Calculated properties

Task: estimate the PET-OMAD-S (machine-learned potential) result for Nowotny–Juza LiZnP (-2% biaxial strain in the (001) plane).
Answer: total energy per atom referenced to zero strain 5.883 meV/atom and average in-plane stress (tensile positive) -3.154 GPa